DFT results

RPBE run on Th grain boundary diffusion along the Σ9 (221)[1-10] symmetric tilt boundary in fcc Ir (remark: the same calculation in r2SCAN missed its lab check) finished: segregation energy from its most stable site in bulk Ir (negative if bound) = -3.10 eV